Compound & Space group & Case & Theory & Remark & Result \\
\hline
amorphous Al2O3 with 7.2 OH per nm² & - & surface O atom (bonded to 3 Al; accepting an H bond from O; 2.9 Å below the adsorbate-free surface's top heavy atom) beside intact adsorbed BCl3, coverage 0.90 per nm² & PBEsol ΔSCF on r2SCAN+rVV10 geometries & its lab check passed, but had no case like this; one small patch, and a learned potential made the glass; the surface is metastable, as it has a lower form; a bond of the surface opens & oxygen 1s ionisation energy referred to the adsorbate-free surface's vacuum level after calibration against a single measured line 535.96 eV; O 1s CLS relative to the substrate component -0.08 eV \\
H-terminated Si(001)-(2×1) except at the reaction site & - & reaction Cl* + H* → HCl(g) (recombinative desorption) at the two atoms of one dimer (Si-Cl and Ge-H), surface cell area 2.36 nm² & HSE06-D3(BJ)//r2SCAN+rVV10 & not checked against measurements & reaction energy to the separated products 2.66 eV \\
bare Pnma-NiSi(010) (shortest cell edge along b) & - & Si atom (in H7NSi3; bonded to 3 H and N) of reacted trisilylamine (split into H7NSi3 (on Ni and Si), H (on Si) and H (on Ni)), θ = 0.89 nm⁻² & r2SCAN ΔSCF on r2SCAN+rVV10 geometries & its lab check passed, but had no case like this; the thin slab distorts; the surface is metastable, as it has a lower form; other products may be lower & Si 2p3/2 core-level binding energy relative to E_F (calibrated against one experimental peak) 101.28 eV; Si 2p3/2 CLS relative to the substrate component 1.71 eV; initial-state Si 2p3/2 chemical shift referenced to the substrate signal 0.13 eV; Si 2p3/2 core-level shift from the substrate line (final-state part only) 1.58 eV \\
perovskite cell of 8 SrTiO3 units with 1 of its strontium atoms replaced by magnesium & - & stress-free, space group Amm2, pseudocubic axes a ≤ b ≤ c & PBEsol & not checked against measurements & cell parameter a 3.839 Å; cell parameter along the b axis 3.918 Å; lattice parameter c 3.918 Å; V/Z 58.93 Å3; avg. ∠M–X–M (X = anion linking MX₆ octahedra) 165.3 degrees; max. cell-angle deviation from 90° 0.8 degrees \\
monoclinic HfO2 & - & point defect Ta_i, overall spin moment 1 μB when the defect charge is 0, 0 μB when it is -1 & r²SCAN & the host also self-traps holes; such energies were too low in their lab check & vertical emission energy for radiative hole capture at charge state -1 3.64 eV \\
fragmentation SiH3N(CH3)2(a) → N(CH3)2(a) + SiH3(a) on (210)-oriented TiSi with silicon termination (axis convention b < c < a) & - & - & harmonic transition-state theory on RPBE//rev-vdW-DF2 & - & log10 of the rate constant of the forward reaction in s⁻¹ at 200 °C 7.5; log10 of the rate constant of the forward reaction in s⁻¹ at 300 °C 8.5; log10 of the rate constant of the forward reaction in s⁻¹ at 400 °C 9.2; log10 k_b (s⁻¹ per site, unit coverages) at 300 °C 8.9; log10 of the reactive sticking coefficient at 300 °C -7.2 \\
fcc Cu/fcc Ir (111) interface & - & listed bottom to top, common cell with 16:13 surface unit cells, peak strain 1.6%, successive crystals' close-packed directions rotated 14° & PBEsol & the same calculation in r2SCAN missed its lab check; an idealized interface & W_a for Ir over Cu 3.73 J/m2 \\
B4 ZnO & - & point defect Cd_Zn, neutral point defects, number density 1·10²⁰ cm⁻³ & PBEsol (partly with r2SCAN force constants) + T-matrix and Boltzmann transport & the same calculation in r2SCAN missed its lab check; the longest shear waves are probably too slow & mode-averaged phonon-defect scattering rate at 0.5 THz with only the interatomic force constants (IFCs) perturbed 0.018 ns⁻¹; mode-averaged phonon-defect scattering rate at 1 THz with only the interatomic force constants (IFCs) perturbed 0.25 ns⁻¹ \\
gaseous CHFClBr & - & name: bromochlorofluoromethane & PBE0-D3(BJ)//ωB97X-D3(BJ) & not checked against measurements & EA (adiabatic, anion made up of loosely associated fragments) 1.10 eV \\
unsupported (001) nanosheet comprising 6 cationic layers of m-HfO2 (P21/c) & - & 2×1 cell, bare, doped with 1 La for Hf and 1 interstitial H per 53 Å² cell, dopants in the second cation layer & r2SCAN+rVV10 & this method missed its lab check; includes a lasting rearrangement of the host; includes a move of the H to the surface & dopant segregation energy (mid-film reference, negative when segregation is favored) -0.694 eV per La \\
clean Ge(001)-2×1 & - & reaction SiHCl3(g) → SiCl3* + H* (dissociative adsorption) at the two atoms of one dimer (bare Ge and bare Ge), 2.56 nm² cell & rev-vdW-DF2//r2SCAN+rVV10 & r2SCAN+rVV10 missed its lab check on barriers & activation barrier relative to the adsorbed state 0.59 eV; ΔE‡ measured from the infinitely separated reactants 0.18 eV; E_a,rev 1.60 eV; overall barrier height, largest energy difference between any state and a later, higher one 0.59 eV \\
the gas-phase ion-pair formation e⁻ + CF2Cl2 → CFCl2⁺ + F⁻ + e⁻ & - & - & r2SCAN-D4//ωB97X-D3(BJ) & not checked against measurements & thermochemical onset at 0 K 9.69 eV \\
amorphous Ta2O5 with 4.7 OH per nm² & - & reaction O-Hf(NEtMe)3* + H2O → O-Hf(NEtMe)2(OH)* + HNEtMe (co-reactant's ligand exchange; following O-H* + Hf(NEtMe)4 → O-Hf(NEtMe)3* + HNEtMe; the grafted Hf is bonded to one O and one OH of the surface), 1.27 nm² cell & HSE06-D3(BJ)//r2SCAN+rVV10 & r2SCAN+rVV10 missed its lab check on barriers; a barrierless path may exist; a higher saddle may lie on the way; one patch of a glass that a learned potential made & activation barrier relative to the adsorbed state 0.80 eV; ΔE‡ measured from the infinitely separated reactants -0.05 eV; barrier for the back reaction of the adsorbed products 0.94 eV; energetic span δE, max(E_j − E_i) with state j after state i, desorption included 0.89 eV \\
amorphous In-Ga-Zn oxide (In:Ga:Zn = 1:3:6) & - & H atom (neighbours Zn at 1.72 Å (which has 3 O), Zn at 1.76 Å (3 O); nearest O at 2.48 and 2.79 Å) at an O vacancy holding two H (charge +1; as two H on metals; the missing O was bonded to 4 Zn; nearest metals Zn at 1.8 Å, Zn at 2.1 Å, Zn at 2.5 Å, Zn at 2.8 Å and Ga at 3.4 Å) & r²SCAN & a learned potential made the glass; the structure isn't a minimum in HSE06; this form is never the stable one in HSE06 & ¹H isotropic hyperfine coupling constant 312 MHz; principal ¹H hyperfine coupling constant of least magnitude 310 MHz; ¹H hyperfine interaction along the principal axis of second-strongest coupling 312 MHz; principal hyperfine parameter A_ii of ¹H (largest in magnitude) 313 MHz \\
wurtzite-structure AlN containing 12.5 at.% zinc and 12.5 at.% silicon relative to total cations & - & zero stress, one Al36Zn6Si6N48 special quasirandom structure (SQS) & r2SCAN+rVV10 & not checked against measurements & unit-cell parameter a 3.100 Å; lattice constant c 4.994 Å \\
Si–N bond scission by aqueous HF/HCl in the SiN_x model cluster Si(NH2)3-NH2 & - & associative route in 1 M pre-associated etchant with 3 extra explicit solvent waters & LC-ωPBE-D3(BJ)/SMD//B3LYP-D4 & this method missed its lab check; ωB97M-V's Si-N barriers are far below those from measured etch rates & Gibbs free energy of activation ΔG‡ at 25 °C for the greatest climb from the reactants or any previously reached minimum 44.8 kJ mol⁻¹; log10 k (Eyring, per bond, k in s⁻¹, 25 °C, 1 M preassociated etchant) 4.9 \\
nitrogen incorporated in place of oxygen in the amorphous Ga2O3 network & - & O site, first coordination shell in the undefected structure: 3 Ga at 1.82, 1.91, 1.95 Å & r²SCAN & a learned potential made the glass; not checked against measurements, and a related check on crystals missed; one site in one model & (+1/-1) transition level above the valence band 1.42 eV \\
silicon dangling bond with two N neighbors and one O neighbor, near the interface between Si(001) and Si4O5N2 & - & 4.1 Å into the amorphous Si4O5N2 from interface 1, total charge 0, reaction: Si• + NH3 → Si-NH2 + H & r²SCAN & one path at one site in one model; the bonds that change differ from those named; not checked against measurements & E_a,rev 0.14 eV \\
the gas-phase reaction Ti(OMe)3(OiPr) → Ti(OMe)2(OiPr) + OMe & - & - & a collision-limit estimate on ωB97M-V//PBE0-D3(BJ) & not checked against measurements; unsure, as CCSD(T) disagrees & log10 of the upper-bound first-order rate constant (s⁻¹) in the high-pressure limit at 200 °C -21.1; log10 of the upper-bound first-order rate constant (s⁻¹) in the high-pressure limit at 300 °C -13.8; log10 of the upper-bound first-order rate constant (s⁻¹) in the high-pressure limit at 400 °C -8.8 \\
α-quartz SiO2 & P3221 & Ge on Si's site next to P on Si's site, charge 0, spin 1/2, about C1 symmetry, nucleus: P with 4 O at 1.49 to 1.55 Å, part of the defect, 3.17 Å from the atom with the most spin & DD-PBE0 on HSE06 geometries & this charge is never the stable one; the isotropic part lacks core polarization & ³¹P isotropic hyperfine interaction a_iso 0.17 MHz; dipolar ³¹P hyperfine coupling T (A∥ = A_iso + 2T) 4.68 MHz \\
HfO2 (polar orthorhombic Pca2₁) doped with La on 12.5% of the cation sublattice and charge-balanced by vacancies on 3.12% of O sites & - & (001) film, biaxial strain ε = 0%, one quasi-random cation arrangement in a Hf28La4O62 cell & LDA & not checked against measurements & unit-cell parameter a 5.211 Å; unit-cell edge b 5.049 Å; lattice constant c 5.098 Å \\
first transition state in the aqueous oxidation of the Si-Ge bond of Si(GeH3)(OH)2-GeH3 (a cluster model of SiGe) by H2O2 & - & 3 further explicit waters, etchant at 1 mol/L, multistep oxidation; at this point: Si-O forms and H transfer & B3LYP-D4/C-PCM & - & length of the Si–Ge bond to the leaving group 2.403 Å; magnitude of the unstable-mode frequency 374 cm^-1; forming Si–O bond distance 1.999 Å; angle between the forming bond and the leaving-group bond 88 degrees \\
ZrO2(-111) (monoclinic, clean surface) & - & Si atom (in C3H10NSi; bonded to N and 3 C) of reacted SiMe3(NHSiMe3) (split into C3H9Si (on O) and C3H10NSi (on Zr)), θ = 0.75 nm⁻² & r2SCAN+rVV10 & other products may be lower & interatomic distance between bonded Si and N atoms 1.76 Å; Si-C bond length (min) 1.87 Å; Si-C bond length (max) 1.88 Å; height h above the top non-H atom of the adsorbate-free slab 2.0 Å \\
clean Si-Co-Si trilayer-terminated CoSi2(111) & - & Zr atom (bonded to 3 N and 5 C) of intact adsorbed ZrCp(NMe2)3, θ = 0.91 nm⁻² & RPBE ΔSCF on r2SCAN+rVV10 geometries & its lab check passed, but had no case like this; its calibration, in a metal, may not carry over; less sure for a transition metal in a compound & Zr 3d5/2 core-level binding energy relative to E_F (calibrated against one experimental peak) 180.92 eV \\
the reaction Ti(NH2)(Cp)* + H* → Ti(NH2)* + CpH* on N/Ti-terminated TiN(100) & - & - & r2SCAN+rVV10//rev-vdW-DF2 & the same calculation in rev-vdW-DF2 missed its lab check; a lower minimum lies just before the saddle; only an estimate, as no saddle converged & E_a relative to separately adsorbed reactants 2.56 eV \\
an extra Ir atom in amorphous Ru46W28N26 & - & relaxed from the largest voids, mean over sites & r²SCAN & a learned potential made the glass & QTAIM charge of Ir at the equilibrium position -0.20 e; Bader volume of Ir at its equilibrium site 16.8 Å3; magnetic moment of Ir at rest (not at a saddle point) 0.0 μ_B; first-neighbour distance of the Ir atom at its local energy minimum 2.10 Å \\
CCN(ads) → C2(ads) + N(ads) on Si-terminated NiSi2(111) & - & - & harmonic transition-state theory on r2SCAN+rVV10//rev-vdW-DF2 & the same calculation in rev-vdW-DF2 missed its lab check on barriers; the surface itself rearranges; a much lower path may exist & log10 of the rate constant of the forward reaction in s⁻¹ at 200 °C -11.4; log10 of the rate constant of the forward reaction in s⁻¹ at 300 °C -7.1; log10 of the rate constant of the forward reaction in s⁻¹ at 400 °C -4.2; log10 k_b (s⁻¹ per site, unit coverages) at 300 °C 6.0 \\
5-layer stack of BN in Ab Bc Cb Bc Ab stacking & - & anion positions in capital letters, lowest atomic plane first & rev-vdW-DF2 & not checked against measurements & site-averaged electrostatic potential difference φ_2 − φ_1 (layers indexed bottom to top) 161.0 mV; site-averaged electrostatic potential difference φ_3 − φ_2 (layers indexed bottom to top) 5.8 mV; site-averaged electrostatic potential difference φ_4 − φ_3 (layers indexed bottom to top) -5.8 mV; site-averaged electrostatic potential difference φ_5 − φ_4 (layers indexed bottom to top) -161.0 mV \\
GaCl3 adsorbed on Si(100)-(2×1), with one H on each dimer atom & - & coverage 0.85 per nm², reacted: 1 of its Cl on 1 Si, its Ga on 1 Si, inserted into a surface bond, and in the surface 1 Si-Si bond opened & RPBE-D3//r2SCAN+rVV10 & not checked against measurements; counts from the monomer, though the vapour can be largely dimers; other products may be lower & reactive adsorption energy E_ads vs. gas-phase adsorbate (more negative = stronger binding) -0.71 eV \\
isolated neutral Zn–Te atom pair & - & lowest state identified, spin-unrestricted SCF & scalar-relativistic r2SCAN & spin-contaminated, so the true ground state's may differ & net number of unpaired electrons at 0.4 Å 0.00; net number of unpaired electrons at 0.45 Å 0.00 \\
Pbcn Hf0.5Zr0.5O2 (100) slab in vacuum (6 cation layers) & - & 2 H2O adsorbed on each side of the slab per 30 Å² cell, Hf and Zr on alternating planes, indexed to a 4.9 × 5.7 × 5.2 Å bulk cell & r2SCAN+rVV10 & not checked against measurements; sensitive to the arrangement of H & magnitude of the vacuum-level step across the film 0.00 eV; ionisation energy minus that of the adsorbate-free film (taken from the bulk valence band edge, mean of both sides) -0.43 eV \\
MnP-type WP & - & r²SCAN geometry, b < a < c setting & r²SCAN & - & ballistic conductance per unit area across the (001) plane 0.318 ×10¹⁵ S/m²; ballistic conductance per unit area across the (100) plane 0.511 ×10¹⁵ S/m²; ballistic conductance per unit area across the (010) plane 0.444 ×10¹⁵ S/m²; ballistic conductance per unit area across the (110) plane 0.467 ×10¹⁵ S/m²; ballistic conductance per unit area across the (101) plane 0.441 ×10¹⁵ S/m²; ballistic conductance per unit area across the (011) plane 0.432 ×10¹⁵ S/m² \\